Co2 F7 Ga1 (C222$_1$, no. 20)
functional: r²SCAN+U
ΔH$_f$: -2.55 eV per atom

As2 C2 Ca1 (P-1, no. 2)
functional: r2SCAN meta-GGA
ΔH$_f$: -0.44 eV per atom

xenon dibromide (I4/mmm, no. 139)
functional: r²SCAN+rVV10
ΔH$_f$: 0.03 eV per atom

Bi1 F1 O6 P2 (P2$_1$/c, no. 14)
functional: r²SCAN+rVV10
ΔH$_f$: -2.26 eV per atom